{"formula": "aqueous-phase [Ir(C2H3N3)(H2O)5]3+", "case": "octahedral, singlet, ligand bound by 1 ring N, protonated at ring N; ligand, in any protonation state: 1,2,4-triazole", "xc": "ωB97M-V/SMD//B3LYP-D4 with no outer waters", "ligand ring N–Ir Wiberg bond order": 0.53, "WBI_min(Ir–OH2)": 0.32, "largest Ir–water Wiberg bond order": 0.40}